Crystal & System & Method & Remark & Result \\
\hline
low-density non-crystalline InGaZnO4 (mass density 4.75 g/cm³) & O atom (bonded to 1 In, 1 Ga and 2 Zn at 1.84 to 2.21 Å), defect-free, quenched sample 7 & r²SCAN with semicore states & such values missed their lab check; a learned potential made the glass & electric quadrupole coupling constant C_Q of the O-17 nucleus -3.07 MHz \\
In-Ga-Zn oxide (amorphous, 1:3:2 metal atomic ratio) & O atom (bonded to 1 In and 3 Zn at 1.95 to 2.10 Å), defect-free, quenched sample 1 & r2SCAN & such values missed their lab check; a learned potential made the glass & electric quadrupole coupling constant C_Q of the O-17 nucleus 3.15 MHz; asymmetry parameter η of the electric field gradient tensor 0.52 \\
In-Ga-Zn oxide (amorphous, 3:1:2 metal atomic ratio) & O atom (bonded to 2 In and 2 Zn; 3.21 Å from the defect) at interstitial H (charge +1; as a hydroxyl; nearest metals Zn at 2.5 Å, In at 2.7 Å, Ga at 2.8 Å, Ga at 3.0 Å and In at 3.1 Å) & r2SCAN & such values missed their lab check; a learned potential made the glass; the structure isn't a minimum in HSE06 & electric quadrupole coupling constant C_Q of the O-17 nucleus 3.64 MHz; asymmetry parameter η of the electric field gradient tensor 0.79 \\
amorphous In-Ga-Zn oxide (In:Ga:Zn = 1:3:6) & O atom (bonded to 2 Ga and 2 Zn at 1.89 to 2.11 Å), defect-free, quenched sample 1 & LAK on r²SCAN geometries & such values missed their lab check; a learned potential made the glass & electric quadrupole coupling constant C_Q of the O-17 nucleus -2.42 MHz \\
In-Ga-Zn oxide (amorphous, 3:1:1 metal atomic ratio) & O atom (bonded to 2 In, 1 Ga and 1 Zn at 1.86 to 2.24 Å), defect-free, quenched sample 2 & r²SCAN with semicore states & such values missed their lab check; a learned potential made the glass & electric quadrupole coupling constant C_Q of the O-17 nucleus -2.23 MHz \\
In-Ga-Zn oxide (amorphous, 4:1:1 metal atomic ratio) & O atom (bonded to 4 In at 2.14 to 2.63 Å), defect-free, quenched sample 2 & r2SCAN & such values missed their lab check; a learned potential made the glass & electric quadrupole coupling constant C_Q of the O-17 nucleus -1.57 MHz; asymmetry parameter η of the electric field gradient tensor 0.42 \\